crystal & space group & case & functional & remark & electronic density of states near the Fermi level (within about 0.4 eV) [states/eV per atom] \\
\hline
Re$_{4}$Si$_{2}$Y & P4$_{2}$/mnm & Pb incorporated on the Si sublattice, 1 out of 8 & BEEF-vdW & - & 0.483 \\
AgAl$_{5}$Ti$_{2}$ & P4/mmm & - & DFT-LDA & - & 0.437 \\
LaPdTl & P31m & Ge incorporated on the Tl sublattice, 1 out of 9 & optPBE-vdW & - & 0.626 \\
CaLaRh$_{2}$ & P4/mmm & neutral Rh-on-La antisite defect, 32-atom simulation cell & r²SCAN & - & 0.547 \\
Al$_{5}$IrNiRu$_{3}$ & P4mm & - & HSE & - & 0.310 \\
Sc6GeS5 & C2/m & - & HSE & - & 0.361 \\
CoGe$_{3}$Ni$_{2}$PdZr$_{2}$ & Amm2 & - & r²SCAN & - & 0.621 \\
Cu$_{3}$MoTe$_{4}$ & P-43m & neutral Cu self-interstitial, 32-atom simulation cell & mBEEF & - & 0.706 \\
Hf2Ta3Nb2C7 & I4mm & N substituting for C (site 6 of 7), 14.3% N & HSE & - & 0.239 \\
Ag$_{2}$RuZn$_{5}$ & Fmmm & - & HSE & doubtful & 0.273 \\
Ge$_{2}$Hf$_{3}$Ni$_{4}$Si$_{2}$ & C2/m & - & HISS & - & 0.227 \\
Al$_{4}$SrY & F-43m & neutral Sr vacancy, 24-atom simulation cell & HISS & - & 0.405 \\